First-principles data

LiNCO (Cmcm) / HSE06+D3(BJ) / mean atomic volume: 11 Å³/atom